We ran PBEsol on HgCd4Se5 in I-4 and found that its C33 is 63.44 GPa, its C44 is 22.28 GPa, its Hill-averaged Poisson ratio is 0.368, its polycrystalline P-wave velocity is 3.442 km/s, its v_t (polycrystal) is 1.574 km/s and its Debye temperature Θ_D from the average sound velocity is 173.2 K.

When Co5Ru in Cmmm is calculated with MACE-MPA-0 (machine-learned potential), the modulus of rigidity (Hill average) is 109.1 GPa, the Young's modulus (Voigt–Reuss–Hill average) is 277.1 GPa, the Hill-averaged Poisson ratio is 0.270, the polycrystalline P-wave velocity is 6.027 km/s, the v_t (polycrystal) is 3.383 km/s and the Debye temperature Θ_D from the average sound velocity is 496.7 K.

We ran r²SCAN on HfSi2O6 in C222 (under 5 GPa) (remark: doubtful) and found that its harmonic average of the effective mass of holes over crystal directions is 1.779 mₑ.

We ran PET-OMAD-S (machine-learned potential) on MgGa2SSe3 in P1 (-1% uniaxial strain along [001]) and found that its V/N is 24.0 A^3/atom.

When TiAl2SrO6 in R32 (lattice parameters set to SrAl2ZrO6 values) is calculated with optB88-vdW, the electron effective mass m* is 1.37 mₑ.

We ran PBEsol on Co2Rh5Mn in I4/mmm (remark: without LO-TO splitting) and found that its maximum zone-center phonon frequency (no LO-TO splitting) is 258 cm⁻¹.

We ran WC on PbNi6Ti in P4/mmm and found that its density of electronic states g(E) within roughly 0.2 eV on either side of the Fermi level is 0.430 states/eV per atom.

We ran TPSS on Mg2PbSnTe4 in P2/m (remark: doubtful: the gap is so narrow that the bands may be crossed or inverted) and found that its calculated lowest direct band-gap energy E_dir is 0.104 eV.

We ran optB88-vdW on Hf2TiSiO8 in P2/m (at 6 GPa) and found that its harmonic average of the effective mass of holes over crystal directions is 1.835 mₑ.

We ran PBEsol on Hf2Cr2C3 in R3m and found that its formation energy per atom is -0.42 eV atom⁻¹.

We ran LDA on Mo2V7 in C2/m (under 4 GPa) and found that its density of electronic states g(E) within roughly 0.2 eV on either side of the Fermi level is 1.336 states/eV per atom.

When SnNb3Ge5 in C2 is calculated with PBEsol, the density of electronic states g(E) within roughly 0.2 eV on either side of the Fermi level is 0.432 states/eV per atom.

We ran PBEsol on TiCo4Ge3 in I4/mmm (-1.2% biaxial strain in the (001) plane) and found that its density of electronic states g(E) within roughly 0.2 eV on either side of the Fermi level is 0.843 states/eV per atom, its degree of spin polarisation around E_F is -42.46 %, its largest local magnetic moment (spin contribution) is 0.639 μB, its strain energy E_s is 0.519 meV per atom and its mean in-plane normal stress in the tension-positive convention is -0.045 GPa.

When Zr2CN in C2/m is calculated with PET-OMAD-S (machine-learned potential), the formation energy per atom is -1.52 eV atom⁻¹.

We ran rev-vdW-DF2 on MoNb3Se2Te6 in P3m1 (-0.5% uniaxial deformation along [1-100]) and found that its V/N is 24.9 A^3/atom.

We ran PBEsol on Zn4CdMgP4 in C2/m and found that its formation energy per atom is -0.23 eV atom⁻¹.

We ran r2SCAN+D3(BJ) on SnTi2Se6 in P-31m (+1.2% [11-20]/[1-100] shear strain) and found that its density of electronic states g(E) within roughly 0.2 eV on either side of the Fermi level is 0.210 states/eV per atom, its strain energy E_s is 0.351 meV per atom and its shear stress is 0.397 GPa.

We ran PET-OMat-S (machine-learned potential) on Ni4PdCo in Pm and found that its formation energy per atom is 0.04 eV atom⁻¹.

We ran HSE06 on Bi2Te3O10 in C2/c (ε_biax = -2.25% in the (001) plane) and found that its calculated lowest direct band-gap energy E_dir is 4.007 eV.

We ran SevenNet-0 (machine-learned potential) on CSe2 in P42/mnm (relaxed from P41212) (remark: doubtful: it includes the strain energy of another functional's geometry) and found that its formation energy per atom is 0.67 eV atom⁻¹.

We ran vdW-DF2 on GeSnS2Te2 in P-3m1 and found that its density of electronic states g(E) within roughly 0.2 eV on either side of the Fermi level is 0.658 states/eV per atom.

We ran HSE06+D3 on CS2 in Pbcn (under 0.5 GPa) and found that its maximum first-shell bond length around carbon is 1.541 Å and its volume strain ε_V is -10.39 %.

We ran PBEsol+SOC on Hg3MnSe4 in P-43m (ferromagnetic (110) sheets with alternating magnetization) and found that its largest local magnetic moment (spin contribution) is 4.066 μB, its maximum absolute site-resolved orbital moment m_orb is 0.012 μB and its energy relative to the FM-initialized state is -41.19 meV per Mn atom.

When C2H6N10O2 in P-1 is calculated with HSEsol (remark: doubtful), the electron effective mass m* is 2.68 mₑ.